First-principles data

Sn incorporated on the Hf sublattice adjacent to N incorporated on the O sublattice (Sn_Hf–N_O) in monoclinic hafnium dioxide (energetically preferred configuration in each charge state) was studied in DD-r2SCAN (remark: not checked against measurements), where its relaxation volume in charge state +2 with the Fermi level at the valence band maximum equals 1.7 Å^3 and its V_rel (q = +2, E_F = CBM) equals 4.2 Å^3.